Calculated properties

Formula & Symmetry & Case & Theory & Remark & Result \\
\hline
AgInSn & Cm & - & r2SCAN & - & N(E) within ~0.2 eV of E_F 0.400 states/eV per atom \\
ZnIr2Si2 & P-3m1 & (0001)-plane biaxial strain: +0.5% & PBE & - & N(E) within ~0.2 eV of E_F 0.317 states/eV per atom; strain energy 0.526 meV/atom \\
Pt6FeMn & P4/mmm & using the MnFeNi6 cell parameters & PBE & doubtful & N(E) within ~0.2 eV of E_F 0.981 states/eV per atom; spin polarisation near the Fermi level -6.30 %; maximum site-projected spin moment 3.121 μ_B \\
Al3Cu2Ag & Fmm2 & (001)-plane biaxial strain: +0.8% & PBEsol & - & N(E) within ~0.2 eV of E_F 0.305 states/eV per atom; strain energy 0.964 meV/atom; mean in-plane stress (negative in compression) 1.324 GPa \\